Calculations on the Si jump along O-Si⁴⁺-O around site 29 (Si-O-Si bond angles of 148° and 131°) in Si(111)/SiO2 interface model A strained by +5.0% with PET-MAD (a learned potential) yield a formation energy referenced to the atom in crystalline Si of 1.96 eV and an E_mig of 2.82 eV.